Computed values

| crystal | symmetry | functional | result |
|---|---|---|---|
| Ga3AlSbAs3 | Amm2 | r2SCAN | average distance d_avg from As to the 4 nearest atoms 2.486 Å |
| Al6AsP5 | Cm | PBEsol | average distance d_avg from As to the 4 nearest atoms 2.440 Å; average distance d_avg from P to the 4 nearest atoms 2.373 Å |
| SbAs3N4O4 | P1 | r2SCAN | average distance d_avg from As to the 4 nearest atoms 1.754 Å |
| RbBe4As2P | C2/m | PBEsol | average distance d_avg from As to the 4 nearest atoms 2.234 Å |